At the r2SCAN+SOC level, MgCaTe2 (space group P4/mmm) shows an orientationally averaged effective hole mass (harmonic average) of 0.264 mₑ.
At the LAK level, ScZnAsO (space group P4/nmm, tetragonal) shows an orientationally averaged effective hole mass (harmonic average) of 0.370 mₑ.
At the MS1 level, MgCd3S3Se (space group Pm, monoclinic) shows an orientationally averaged effective hole mass (harmonic average) of 0.447 mₑ.
At the DFT-PBEsol level, LiYSeTe (space group P3m1, trigonal) shows an orientationally averaged effective hole mass (harmonic average) of 0.343 mₑ, a G_VRH of 11.01 GPa, a VRH Young's modulus of 30.02 GPa, a stiffness matrix element C11 of 72.10 GPa and a stiffness matrix element C12 of 25.01 GPa.
At the TASK level, YScCu2O2S2 (space group P4mm, tetragonal) shows an orientationally averaged effective hole mass (harmonic average) of 1.046 mₑ.
According to GAM, the potassium indium bromide K4InBr5 (space group I4/m, tetragonal) has an orientationally averaged effective hole mass (harmonic average) of 0.787 mₑ.
At the DFT-r2SCAN level, NaTlSe2S (space group Cm, monoclinic) (remark: doubtful) shows an orientationally averaged effective hole mass (harmonic average) of 2.110 mₑ.
According to GAM, the rubidium iridium selenide RbIrSe2 (space group R-3m, rhombohedral) has an orientationally averaged effective hole mass (harmonic average) of 0.919 mₑ.